Simulation summary

r²SCAN run on La3CBi [Pnma], face: (0 1 1) finished: {011} Wulff area fraction = 8 %